Simulation summary

Q: What does rev-vdW-DF2 give for CH3CH2C adsorbed on Pt(111)?
A: The d_min(C–Pt), adsorbate C to surface Pt is 2.01 Å, the longest carbon-carbon bond length in the adsorbate is 1.54 Å and the intramolecular C–H bond length of the adsorbed species is 1.10 Å.